Relaxed structures from a DFT study of SiH3 adsorbed on Ni-terminated δ-Ni2Si(100) (axes b < a < c) precovered with 2.9 CH2CHCH2 per nm²

They can include metastable forms and reference structures, such as a clean host or a free molecule. Learned potentials proposed many of the starting structures, and made any amorphous part.

A slab (C9H18Ni48Si25), relaxed in rev-vdW-DF2 with the first 32 atoms held:
100
Lattice="10.2355 0 0 -0.551 10.2207 0 0 0 22.5" pbc="T T F"
Ni 0.311 1.679 6
Ni 7.85 4.234 6
Ni 5.154 6.789 6
Ni 2.457 9.344 6
Ni 4.737 0.949 6.646
Ni 2.041 3.504 6.646
Ni 9.58 6.059 6.646
Ni 6.883 8.614 6.646
Si 9.008 0.055 6.872
Si 6.311 2.61 6.872
Si 3.615 5.165 6.872
Si 0.918 7.72 6.872
Si 2.542 1.332 7.232
Si -0.155 3.887 7.232
Si 7.384 6.443 7.232
Si 4.687 8.998 7.232
Ni 8.507 2.226 7.459
Ni 5.81 4.782 7.459
Ni 3.114 7.337 7.459
Ni 0.417 9.892 7.459
Ni 6.777 0.401 8.104
Ni 4.081 2.956 8.104
Ni 1.384 5.511 8.104
Ni 8.923 8.067 8.104
Ni 0.762 2.154 8.508
Ni 8.3 4.709 8.508
Ni 5.604 7.264 8.508
Ni 2.907 9.819 8.508
Ni 9.268 0.329 9.154
Ni 6.571 2.884 9.154
Ni 3.874 5.439 9.154
Ni 1.178 7.994 9.154
Si 4.985 1.22 9.327
Si 2.293 3.764 9.335
Si 9.828 6.327 9.35
Si 7.141 8.877 9.319
Si 3.358 7.601 9.74
Si 8.759 2.491 9.76
Si 6.048 5.033 9.757
Si 0.654 10.139 9.763
Ni 0.104 4.162 9.945
Ni 4.939 9.265 9.903
Ni 2.771 1.568 9.972
Ni 7.61 6.686 9.97
Ni 4.475 3.363 10.535
Ni 9.316 8.473 10.544
Ni 7.216 0.866 10.569
Ni 1.845 6.014 10.623
Ni 0.351 1.764 11.035
Ni 7.939 4.277 11.034
Ni 5.162 6.888 11.025
Ni 2.548 9.357 11.037
Ni 4.725 0.956 11.578
Ni 2.044 3.489 11.581
Ni 9.561 6.058 11.601
Ni 6.888 8.621 11.565
Si 3.587 5.15 11.991
Si 8.979 0.029 12.092
Si 6.287 2.576 12.084
Ni 5.806 4.781 12.075
Si 0.9 7.68 12.072
Ni 0.412 9.876 12.084
Si 4.712 9.032 12.236
Ni 8.523 2.245 12.34
Si -0.124 3.912 12.315
Si 7.337 6.469 12.346
Si 2.538 1.313 12.364
Ni 3.142 7.362 12.52
Ni 4.143 3.06 12.943
Ni 6.804 0.428 12.986
Ni 1.412 5.535 13.023
Ni 9.003 8.124 12.959
C 2.463 1.224 14.327
C 7.1 6.415 14.299
Si 8.035 1.718 14.469
H 6.256 7.076 14.54
C 3.196 7.519 14.526
H 3.081 0.37 14.641
H 6.889 0.501 14.609
H 1.429 1.109 14.685
C 3.066 2.54 14.685
H 6.934 5.401 14.69
C 2.731 6.17 14.741
C 8.427 6.974 14.671
H 2.36 3.36 14.823
H 3.507 5.402 14.814
H 9.214 6.227 14.763
H 4.225 7.718 14.843
H 2.499 8.317 14.811
C 4.411 2.739 14.974
C 1.397 5.804 15.029
C 8.699 8.298 14.998
H 5.072 1.881 15.101
H 7.882 9.002 15.164
H 9.136 1.137 15.307
H 7.403 2.782 15.317
H 0.716 6.616 15.296
H 4.751 3.675 15.424
H 9.663 8.566 15.439
H 1.201 4.856 15.536

A slab (C9H18Ni48Si25), relaxed in rev-vdW-DF2 with the first 32 atoms held:
100
Lattice="10.2355 0 0 -0.551 10.2207 0 0 0 22.5" pbc="T T F"
Ni 0.311 1.679 6
Ni 7.85 4.234 6
Ni 5.154 6.789 6
Ni 2.457 9.344 6
Ni 4.737 0.949 6.646
Ni 2.041 3.504 6.646
Ni 9.58 6.059 6.646
Ni 6.883 8.614 6.646
Si 9.008 0.055 6.872
Si 6.311 2.61 6.872
Si 3.615 5.165 6.872
Si 0.918 7.72 6.872
Si 2.542 1.332 7.232
Si -0.155 3.887 7.232
Si 7.384 6.443 7.232
Si 4.687 8.998 7.232
Ni 8.507 2.226 7.459
Ni 5.81 4.782 7.459
Ni 3.114 7.337 7.459
Ni 0.417 9.892 7.459
Ni 6.777 0.401 8.104
Ni 4.081 2.956 8.104
Ni 1.384 5.511 8.104
Ni 8.923 8.067 8.104
Ni 0.762 2.154 8.508
Ni 8.3 4.709 8.508
Ni 5.604 7.264 8.508
Ni 2.907 9.819 8.508
Ni 9.268 0.329 9.154
Ni 6.571 2.884 9.154
Ni 3.874 5.439 9.154
Ni 1.178 7.994 9.154
Si 5.001 1.219 9.314
Si 2.301 3.781 9.329
Si 7.146 8.883 9.329
Si 9.838 6.344 9.352
Si 8.762 2.493 9.731
Si 0.657 10.145 9.742
Si 6.062 5.033 9.766
Si 3.346 7.599 9.761
Ni 2.775 1.569 9.901
Ni 0.103 4.161 9.911
Ni 4.931 9.26 9.912
Ni 7.638 6.711 9.961
Ni 4.473 3.352 10.52
Ni 7.278 0.882 10.605
Ni 1.812 6.023 10.634
Ni 9.415 8.582 10.672
Ni 0.288 1.673 10.999
Ni 7.936 4.222 11.047
Ni 5.142 6.81 11.043
Ni 2.349 9.266 11.112
Ni 4.651 0.853 11.544
Ni 1.992 3.472 11.563
Ni 9.554 6.075 11.592
Ni 6.856 8.564 11.564
Si 6.351 2.546 11.978
Si 3.554 5.09 12.024
Ni 5.763 4.696 12.11
Si 8.379 10.209 12.085
Si 2.466 1.318 12.181
Si -0.175 3.908 12.23
Si 0.824 7.725 12.215
Si 4.658 8.897 12.194
Si 7.342 6.366 12.319
Ni 3.084 7.275 12.544
Ni 8.571 2.2 12.587
Ni 0.361 9.991 12.647
Ni 6.679 0.355 12.936
Ni 4.085 2.887 12.906
Ni 1.36 5.479 13.018
Ni 8.867 8.094 13.034
Si 4.775 1.012 13.929
C 7.151 6.143 14.269
H 6.326 0.775 14.484
H 4.536 2.578 14.453
C 3.324 6.953 14.534
C 0.849 0.664 14.559
C 9.188 2.355 14.602
H 7.827 5.326 14.564
H 6.129 5.927 14.606
C 9.715 1.048 14.678
H 1.571 1.478 14.693
H 4.13 6.226 14.685
C 7.649 7.484 14.69
H 9.885 3.178 14.777
C 1.993 6.481 14.836
H 6.902 8.275 14.804
H 3.967 0.195 14.885
H 8.987 0.248 14.854
H 3.56 7.95 14.924
H 8.181 2.509 15.005
C 1.576 5.144 15.008
H 1.266 7.27 15.046
H 2.319 4.35 15.126
C 8.966 7.715 15.066
H 0.588 9.968 15.086
H 9.614 6.853 15.225
H 0.616 4.967 15.5
H 9.239 8.632 15.591

A slab (C9H18Ni48Si25), relaxed in rev-vdW-DF2 with the first 32 atoms held:
100
Lattice="10.2355 0 0 -0.551 10.2207 0 0 0 22.5" pbc="T T F"
Ni 0.311 1.679 6
Ni 7.85 4.234 6
Ni 5.154 6.789 6
Ni 2.457 9.344 6
Ni 4.737 0.949 6.646
Ni 2.041 3.504 6.646
Ni 9.58 6.059 6.646
Ni 6.883 8.614 6.646
Si 9.008 0.055 6.872
Si 6.311 2.61 6.872
Si 3.615 5.165 6.872
Si 0.918 7.72 6.872
Si 2.542 1.332 7.232
Si -0.155 3.887 7.232
Si 7.384 6.443 7.232
Si 4.687 8.998 7.232
Ni 8.507 2.226 7.459
Ni 5.81 4.782 7.459
Ni 3.114 7.337 7.459
Ni 0.417 9.892 7.459
Ni 6.777 0.401 8.104
Ni 4.081 2.956 8.104
Ni 1.384 5.511 8.104
Ni 8.923 8.067 8.104
Ni 0.762 2.154 8.508
Ni 8.3 4.709 8.508
Ni 5.604 7.264 8.508
Ni 2.907 9.819 8.508
Ni 9.268 0.329 9.154
Ni 6.571 2.884 9.154
Ni 3.874 5.439 9.154
Ni 1.178 7.994 9.154
Si 4.982 1.218 9.324
Si 2.297 3.761 9.335
Si 9.824 6.329 9.333
Si 7.137 8.877 9.313
Si 3.358 7.596 9.734
Si 8.764 2.49 9.753
Si 6.046 5.043 9.752
Si 0.664 10.14 9.76
Ni 0.107 4.163 9.923
Ni 4.936 9.262 9.911
Ni 2.77 1.567 9.99
Ni 7.602 6.693 9.973
Ni 4.472 3.37 10.532
Ni 9.316 8.49 10.536
Ni 7.226 0.857 10.56
Ni 1.845 5.991 10.618
Ni 0.368 1.777 11.031
Ni 7.95 4.282 11.018
Ni 5.137 6.893 11.057
Ni 2.567 9.317 11.078
Ni 4.714 0.943 11.569
Ni 2.068 3.518 11.595
Ni 9.546 6.076 11.578
Ni 6.889 8.625 11.562
Si 6.317 2.573 11.997
Si 0.903 7.693 12.021
Si 8.989 0.036 12.077
Ni 5.825 4.784 12.059
Si 3.605 5.148 12.059
Ni 0.433 9.898 12.084
Ni 8.54 2.247 12.333
Si -0.133 3.913 12.268
Si 4.718 9.014 12.251
Si 2.516 1.362 12.389
Si 7.347 6.476 12.359
Ni 3.116 7.314 12.575
Ni 4.253 3.02 12.947
Ni 9.011 8.151 12.942
Ni 6.809 0.444 12.971
Ni 1.361 5.522 13.007
C 7.183 6.428 14.317
C 2.479 1.387 14.369
Si 8.023 1.752 14.458
H 6.862 0.557 14.598
C 3.06 6.95 14.59
H 6.298 7.025 14.584
H 4.617 1.046 14.674
C 3.868 1.843 14.661
H 1.69 2.094 14.664
H 7.091 5.402 14.701
C 8.473 7.078 14.686
H 2.261 0.386 14.771
H 3.867 6.247 14.825
H 9.306 6.395 14.843
C 1.708 6.495 14.84
H 3.268 7.972 14.934
C 4.297 3.125 14.997
C 1.258 5.165 14.992
H 0.971 7.293 14.973
C 8.64 8.428 14.964
H 7.768 9.072 15.077
H 1.955 4.356 15.199
H 9.098 1.175 15.331
H 7.396 2.84 15.28
H 5.328 3.261 15.329
H 3.603 3.906 15.302
H 0.251 4.988 15.377
H 9.565 8.791 15.42

A slab (C9H18Ni48Si25), relaxed in rev-vdW-DF2 with the first 32 atoms held:
100
Lattice="10.2355 0 0 -0.551 10.2207 0 0 0 22.5" pbc="T T F"
Ni 0.311 1.679 6
Ni 7.85 4.234 6
Ni 5.154 6.789 6
Ni 2.457 9.344 6
Ni 4.737 0.949 6.646
Ni 2.041 3.504 6.646
Ni 9.58 6.059 6.646
Ni 6.883 8.614 6.646
Si 9.008 0.055 6.872
Si 6.311 2.61 6.872
Si 3.615 5.165 6.872
Si 0.918 7.72 6.872
Si 2.542 1.332 7.232
Si -0.155 3.887 7.232
Si 7.384 6.443 7.232
Si 4.687 8.998 7.232
Ni 8.507 2.226 7.459
Ni 5.81 4.782 7.459
Ni 3.114 7.337 7.459
Ni 0.417 9.892 7.459
Ni 6.777 0.401 8.104
Ni 4.081 2.956 8.104
Ni 1.384 5.511 8.104
Ni 8.923 8.067 8.104
Ni 0.762 2.154 8.508
Ni 8.3 4.709 8.508
Ni 5.604 7.264 8.508
Ni 2.907 9.819 8.508
Ni 9.268 0.329 9.154
Ni 6.571 2.884 9.154
Ni 3.874 5.439 9.154
Ni 1.178 7.994 9.154
Si 4.992 1.22 9.313
Si 7.14 8.887 9.319
Si 2.286 3.779 9.353
Si 9.846 6.32 9.358
Si 3.358 7.603 9.742
Si 0.654 10.141 9.743
Si 8.756 2.487 9.776
Si 6.051 5.041 9.77
Ni 2.773 1.577 9.918
Ni 7.639 6.714 9.92
Ni 4.925 9.255 9.917
Ni 0.094 4.143 9.992
Ni 7.212 0.851 10.549
Ni 4.479 3.401 10.533
Ni 1.867 6.011 10.621
Ni 9.39 8.535 10.623
Ni 0.346 1.662 11.033
Ni 7.924 4.324 11.001
Ni 5.145 6.828 11.048
Ni 2.374 9.287 11.077
Ni 4.633 0.858 11.546
Ni 1.988 3.485 11.606
Ni 9.613 6.054 11.614
Ni 6.877 8.587 11.556
Si 6.271 2.585 11.879
Si 8.948 0.013 12.018
Si 3.597 5.104 12.008
Si 0.896 7.684 12.096
Si 2.447 1.325 12.222
Ni 8.472 2.213 12.224
Ni 5.819 4.773 12.22
Si 4.681 8.934 12.207
Si 7.416 6.425 12.254
Si -0.165 3.938 12.426
Ni 3.127 7.322 12.549
Ni 0.353 9.878 12.562
Ni 6.699 0.388 12.914
Ni 4.09 2.895 12.903
Ni 1.461 5.517 13.02
Ni 8.882 8.065 13.018
Si 4.799 1.025 13.925
H 8.605 2.296 14.089
C 9.271 3.21 14.128
H 4.517 2.583 14.45
H 6.371 0.851 14.454
H -0.033 2.862 14.604
C 3.2 7.271 14.574
C 0.04 9.9 14.572
H 6.567 3.599 14.741
H 3.609 5.159 14.704
C 2.796 5.895 14.735
H 10.169 0.534 14.772
H 4.246 7.476 14.83
H 4.026 0.216 14.912
C 8.584 4.278 14.887
H 2.508 8.039 14.941
C 9.711 8.598 14.873
C 1.509 5.399 15.036
C 8.348 8.273 14.983
H 7.595 9.063 15.039
H 1.059 10.053 14.95
C 7.259 4.367 15.09
H 0.2 7.815 15.11
H 9.225 5.078 15.264
H 1.437 4.365 15.379
H 8.066 7.313 15.418
H 0.762 6.079 15.452
H 6.827 5.197 15.653

A slab (C9H15Ni48Si24), relaxed in rev-vdW-DF2 with the first 32 atoms held:
96
Lattice="10.2355 0 0 -0.551 10.2207 0 0 0 22.5" pbc="T T F"
Ni 0.311 1.679 6
Ni 7.85 4.234 6
Ni 5.154 6.789 6
Ni 2.457 9.344 6
Ni 4.737 0.949 6.646
Ni 2.041 3.504 6.646
Ni 9.58 6.059 6.646
Ni 6.883 8.614 6.646
Si 9.008 0.055 6.872
Si 6.311 2.61 6.872
Si 3.615 5.165 6.872
Si 0.918 7.72 6.872
Si 2.542 1.332 7.232
Si -0.155 3.887 7.232
Si 7.384 6.443 7.232
Si 4.687 8.998 7.232
Ni 8.507 2.226 7.459
Ni 5.81 4.782 7.459
Ni 3.114 7.337 7.459
Ni 0.417 9.892 7.459
Ni 6.777 0.401 8.104
Ni 4.081 2.956 8.104
Ni 1.384 5.511 8.104
Ni 8.923 8.067 8.104
Ni 0.762 2.154 8.508
Ni 8.3 4.709 8.508
Ni 5.604 7.264 8.508
Ni 2.907 9.819 8.508
Ni 9.268 0.329 9.154
Ni 6.571 2.884 9.154
Ni 3.874 5.439 9.154
Ni 1.178 7.994 9.154
Si 4.986 1.215 9.323
Si 2.304 3.76 9.34
Si 9.822 6.338 9.335
Si 7.136 8.879 9.321
Si 3.353 7.59 9.739
Si 8.759 2.483 9.775
Si 6.048 5.034 9.754
Si 0.653 10.141 9.764
Ni 0.109 4.165 9.901
Ni 4.929 9.254 9.911
Ni 2.769 1.566 9.98
Ni 7.601 6.688 9.97
Ni 7.213 0.847 10.516
Ni 4.492 3.353 10.542
Ni 9.296 8.511 10.549
Ni 1.836 5.983 10.618
Ni 0.397 1.798 11.045
Ni 7.964 4.3 11.037
Ni 5.131 6.877 11.053
Ni 2.549 9.314 11.074
Ni 4.694 0.944 11.56
Ni 2.085 3.516 11.601
Ni 9.552 6.088 11.579
Ni 6.888 8.594 11.563
Si 0.901 7.707 12.016
Si 6.322 2.551 12.09
Ni 5.838 4.772 12.057
Si 3.615 5.148 12.053
Ni 0.415 9.917 12.086
Si 8.959 0.024 12.191
Ni 8.538 2.23 12.236
Si -0.12 3.925 12.23
Si 4.697 8.995 12.239
Si 2.528 1.351 12.401
Si 7.354 6.463 12.379
Ni 3.104 7.305 12.567
Ni 6.762 0.396 12.84
Ni 4.253 3.023 12.962
Ni 1.361 5.524 13.011
Ni 9.019 8.145 12.957
C 7.193 6.487 14.343
C 2.572 1.37 14.386
C 3.053 6.94 14.583
H 6.281 7.056 14.579
H 4.72 1.048 14.666
C 3.96 1.837 14.668
H 1.786 2.067 14.713
C 8.451 7.189 14.729
H 2.371 0.36 14.778
H 7.128 5.467 14.751
H 3.861 6.237 14.816
C 1.703 6.487 14.846
H 3.263 7.964 14.919
C 8.579 8.559 14.943
C 4.373 3.124 15.008
C 1.257 5.157 14.998
H 9.293 6.54 14.969
H 0.967 7.287 14.977
H 7.694 9.198 14.998
H 1.958 4.35 15.202
H 5.411 3.279 15.315
H 3.67 3.887 15.338
H 0.246 4.977 15.37
H 9.484 8.961 15.407
